First-principles data

Crystal & Space group & Case & Method & Remark & Result & expt. \\
\hline
cobalt molybdenum arsenide (CoMoAs2) & P6_3/mmc, no. 194 & - & r2SCAN & - & computed energy band gap 0.00 eV & - \\
Ti2Cd intermetallic & I4/mmm, no. 139 & - & PBEsol & - & density of states within about 0.4 eV of the Fermi energy 0.776 states/eV per atom & - \\
PbZnSeTe & - & sheet, two layers, turned 180°, Se over a hollow & rVV10 & doubtful & electron affinity (EA) 4.60 eV & - \\
In3AgSbAsSe2 & Pm, no. 6 & (2+2) SL & AM05 & - & computed energy band gap 0.00 eV & - \\
lanthanum nickel platinum germanide (La2NiPtGe4) & Amm2, no. 38 & (1+1) SL & HSE06 & - & volume per atom 20.1 Å³/atom & - \\
RuInSn intermetallic & P4/nbm, no. 125 & (2+2) SL & MACE-MPA-0 (machine-learned potential) & - & B0 97 GPa & - \\
Cu2AuNiPt2Fe2 & P-4m2, no. 115 & (2+2) SL & r2SCAN & - & density 13.72 g/cm3; average nearest-neighbor distance 2.607 Å; a 3.869 Å; length of lattice vector c 14.30 Å; Au–neighbour distance averaged over the 12 closest atoms 2.710 Å; Ni–neighbour distance averaged over the 12 closest atoms 2.627 Å & - \\
NbCo2 intermetallic & Fd-3m, no. 227 & - & RPA@PBEsol & doubtful: it includes the strain energy of another functional's geometry & heat of formation -0.10 eV per atom & formation enthalpy = -13.7 kcal/mol, or -0.198 eV/atom (298 K) \\
yttrium silver telluride (YAgTe2) & P-3m1, no. 164 & - & PBEsol & doubtful: the gap is so narrow that the bands may be inverted & harmonic mean of the directional hole effective masses 0.190 m₀ & - \\
Be8CoIrAl2 intermetallic & P-4m2, no. 115 & (1+1) SL & PBEsol & - & harmonic mean of the directional hole effective masses 0.319 m₀; Voigt–Reuss–Hill shear modulus 168.8 GPa; Young's modulus (Voigt–Reuss–Hill average) 382.6 GPa; median optical excitation energy 2.811 eV; Poisson's ratio from the Hill-averaged bulk and shear moduli 0.133; polycrystalline longitudinal sound velocity 8.318 km s⁻¹ & - \\
Ba2Cu3 intermetallic & R-3m, no. 166 & - & r2SCAN & - & a 4.457 Å; length of lattice vector c 25.05 Å; density 5.377 g/cm3; average nearest-neighbor distance 3.000 Å; Cu–neighbour distance averaged over the 3 closest atoms 2.810 Å & - \\
chromium molybdenum silicide (Cr3Mo3Si2) & R32, no. 155 & (1+1) SL & HSE06 & - & computed energy band gap 0.00 eV & - \\